compound & symmetry & system & functional & remark & result \\
\hline
tetragonal Sr$_{2}$MnS$_{4}$ & I4/mmm & - & PW91 & - & density of states within about 0.2 eV of the Fermi level 0.404 states/eV per atom; spin polarisation near the Fermi level 35.48 %; largest spin moment on one atom 2.890 μB \\
tetragonal Ti$_{7}$Ag$_{3}$Al$_{4}$ & P4mm & - & LDA & - & density of states within about 0.4 eV of the Fermi level 1.028 states/eV per atom \\
monoclinic Fe$_{3}$Co$_{2}$ & C2/m & biaxial ε$_{∥}$ = -1%, (010) plane & PET-OMat-S (machine-learned potential) & - & energy relative to the unstrained cell 1.604 meV/atom; mean in-plane stress, positive in tension -2.286 GPa \\
Ti3Al & P63/mmc & +1.2% shear strain between [0001] and [1-100] & MEAM (force field) & without LO-TO splitting & highest zone-center phonon 364 cm-1 \\
monoclinic Pt$_{3}$Zn$_{3}$Sn$_{2}$ & Pm & +3.6% shear, axes [010] and [100] & PET-OMat-S (machine-learned potential) & - & energy relative to the unstrained cell 3.432 meV/atom; shear stress 1.682 GPa \\
rock-salt SnP & Fm-3m & +1.5% uniaxial strain along [001] & PBEsol & - & lowest optical phonon at the zone centre (negative if imaginary) 82.37 cm⁻¹ \\
cubic MnMo & Pm$\bar{3}$m & - & revTPSS & - & volume 13.0 Å³/atom \\
monoclinic RbNa$_{7}$Mn$_{2}$O$_{6}$ & C2/m & - & PBE+U & - & lattice constant a 11.42 Å; lattice constant b 4.311 Å; lattice constant c 11.21 Å; β of the conventional cell 91.80 ° \\
GaAlO3 & R-3 & on the lattice of GaFeO3 & PBEsol & - & mean distance to the nearest neighbour 1.939 Å; mean distance from the Al site to its 6 nearest neighbours 1.968 Å \\
ZrNBr & - & sheet & PBEsol & - & calculated band gap 1.62 eV \\
InGaTeSe & P2/m & at 1 GPa & r²SCAN & - & lattice constant a 7.101 Å; lattice constant b 4.170 Å; lattice constant c 10.23 Å; density 6.430 g/cm³; mean distance to the nearest neighbour 2.872 Å; shortest distance from Se to its first shell of neighbours 2.841 Å \\
layered perovskite Sr$_{2}$VO$_{4}$ & - & - & LAK & - & magnetic moment 0.14 μB/atom \\